DFT results

crystal & theory & remark & result \\
\hline
Pnma GdScO3(001) on P4/nmm CaHBr(001) & r2SCAN+rVV10 with HSE06 band edges & 4f levels left out & valence band offset (GdScO₃ relative to CaHBr) 0.62 eV; conduction band offset (GdScO₃ relative to CaHBr) 1.75 eV \\
P-62m TaN(10-10) on Pmc21 ScAlN2(100) [wurtzite (11-20)] & r2SCAN+rVV10 & - & shortest distance across the interface 2.08 Å; interface dipole 0.39 eV \\
MoS₂(0001) (P6₃/mmc)/KMgH₃(110) (Pm3̄m) stack & r2SCAN+rVV10 with HSE06 band edges & - & valence band offset (MoS₂ relative to KMgH₃) 0.30 eV; conduction band offset (MoS₂ relative to KMgH₃) -1.87 eV \\
film of CaSi on Si(110), with interfacial Li & r2SCAN meta-GGA & - & specific interface energy γi 0.39 J m-2 \\